Computed values

r2SCAN with a full core hole run on a-InGaZnO (In:Ga:Zn = 3:2:1), O atom (neighbours Ga at 1.83 Å (which has 4 O), Ga at 1.88 Å (4 O), Ga at 1.92 Å (5 O); 2.4 Å from the defect) at an O vacancy (charge 0; the missing O was bonded to 2 In and 2 Ga; nearest metals In at 1.9 Å, Ga at 2.2 Å, In at 2.3 Å, Ga at 2.4 Å and In at 2.9 Å), 1 eV line broadening, absolute energy scale set by the measured peak of ZnO (remark: not checked against measurements; a learned potential made the glass) finished: O K-edge absorption intensity at the top of peak 1 of 3 (as a cross section) = 1.03 Mb, O K-edge absorption cross section at the 2nd of 3 peaks = 1.18 Mb, σ_abs at the 3rd of 3 O K-edge peaks = 0.51 Mb
r2SCAN with half a core hole run on amorphous InGaZnO4 (cooled at 270 K/ps), O atom (of a hydroxyl; neighbours Ga at 1.85 Å (which has 4 O), Zn at 2.00 Å (4 O); H at 0.974 Å; 0.97 Å from the defect) at interstitial H (charge +1; as a hydroxyl; nearest metals Ga at 2.4 Å, Zn at 2.5 Å, Ga at 3.2 Å, Ga at 3.3 Å and In at 3.4 Å), 1 eV broadening, energy scale calibrated to ZnO's measured peak (remark: not checked against measurements; a learned potential made the glass) finished: absorption cross-section at the only O K-edge peak = 1.50 Mb
r2SCAN with a full core hole run on amorphous Ga-Zn oxide (Ga:Zn = 1:5), O atom (neighbours Ga at 1.82 Å (which has 4 O), Zn at 1.99 Å (4 O), Zn at 2.07 Å (4 O), Zn at 2.10 Å (4 O)), defect-free, quenched sample 5, 1 eV broadening, energy scale calibrated to ZnO's measured peak (remark: not checked against measurements; a learned potential made the glass) finished: O K-edge absorption intensity at the top of peak 1 of 3 (as a cross section) = 1.43 Mb, O K-edge absorption cross section at the 2nd of 3 peaks = 0.82 Mb, σ_abs at the 3rd of 3 O K-edge peaks = 0.45 Mb
LAK with a full core hole on r2SCAN geometries run on a-InGaO (In:Ga = 1:2), O atom (neighbours Ga at 1.85 Å (which has 5 O), Ga at 1.89 Å (5 O), In at 2.28 Å (5 O)), defect-free quenched configuration #3, spectral broadening 1 eV, measured ZnO peak used as the energy calibration standard (remark: not checked against measurements; a learned potential made the glass) finished: O K-edge absorption intensity at the top of peak 1 of 4 (as a cross section) = 0.98 Mb, O K-edge absorption cross section at the 2nd of 4 peaks = 1.40 Mb, σ_abs at the 3rd of 4 O K-edge peaks = 0.71 Mb, cross section at the 4th of 4 maxima in the O K-edge XANES = 0.47 Mb
r2SCAN with a full core hole run on a-InGaZnO (In:Ga:Zn = 1:4:1), O atom (neighbours Zn at 1.95 Å (which has 5 O), Ga at 1.98 Å (5 O), Ga at 1.99 Å (5 O), Ga at 2.02 Å (5 O)), defect-free quenched configuration #6, spectral broadening 1 eV, measured ZnO peak used as the energy calibration standard (remark: not checked against measurements; a learned potential made the glass) finished: O K-edge absorption intensity at the top of peak 1 of 2 (as a cross section) = 1.34 Mb, O K-edge absorption cross section at the 2nd of 2 peaks = 0.91 Mb
LAK with a full core hole on r2SCAN geometries run on amorphous Ga-Zn oxide (Ga:Zn = 2:1), O atom (neighbours Ga at 1.88 Å (which has 4 O), Ga at 1.93 Å (5 O), Zn at 1.94 Å (4 O)), defect-free, quenched sample 6, 1 eV broadening, energy scale calibrated to ZnO's measured peak (remark: not checked against measurements; a learned potential made the glass) finished: O K-edge absorption intensity at the top of peak 1 of 3 (as a cross section) = 1.20 Mb, O K-edge absorption cross section at the 2nd of 3 peaks = 0.67 Mb, σ_abs at the 3rd of 3 O K-edge peaks = 0.84 Mb
r2SCAN with a full core hole run on amorphous In-Ga oxide (In:Ga = 2:1), O atom (neighbours Ga at 2.07 Å (which has 6 O), In at 2.11 Å (6 O), In at 2.14 Å (6 O), In at 2.42 Å (7 O); 3.67 Å from the defect) at an O vacancy (charge +2; the missing O was bonded to 2 In and 2 Ga; nearest metals In at 1.8 Å, Ga at 2.1 Å, In at 2.2 Å, Ga at 2.6 Å and Ga at 3.4 Å), 1 eV broadening, energy scale calibrated to ZnO's measured peak (remark: not checked against measurements; a learned potential made the glass; includes a lasting rearrangement of the glass) finished: O K-edge absorption intensity at the top of peak 1 of 2 (as a cross section) = 1.08 Mb, O K-edge absorption cross section at the 2nd of 2 peaks = 0.86 Mb
LAK with a full core hole on r2SCAN geometries run on a-InGaO (In:Ga = 1:1), O atom (neighbours In at 2.08 Å (which has 5 O), In at 2.10 Å (6 O), In at 2.13 Å (5 O); 2.38 Å from the defect) at an O vacancy (charge +2; the missing O was bonded to 3 In and 1 Ga; nearest metals In at 2.1 Å, Ga at 2.2 Å, In at 2.3 Å, In at 2.6 Å and Ga at 3.4 Å), 1 eV line broadening, absolute energy scale set by the measured peak of ZnO (remark: not checked against measurements; a learned potential made the glass) finished: O K-edge absorption intensity at the top of peak 1 of 3 (as a cross section) = 1.14 Mb, O K-edge absorption cross section at the 2nd of 3 peaks = 0.51 Mb, σ_abs at the 3rd of 3 O K-edge peaks = 0.65 Mb